[HSE] c-boron nitride, C_B-Vac_N complex, charge +1, spin 1/2, about C3v symmetry, nucleus: B with 3 N at 1.52 to 1.54 Å, 2.75 Å from the atom with the most spin, mean of 3 alike (remark: in a test radical the isotropic part was over 25% off the all-electron value): smallest-magnitude principal value of the ¹¹B hyperfine tensor = 26.6 MHz, principal ¹¹B hyperfine coupling constant with the second-largest absolute value = 26.6 MHz, principal ¹¹B hyperfine coupling constant with the largest absolute value = 41.6 MHz, core spin-polarisation contribution to the ¹¹B Fermi contact term = -5.21 MHz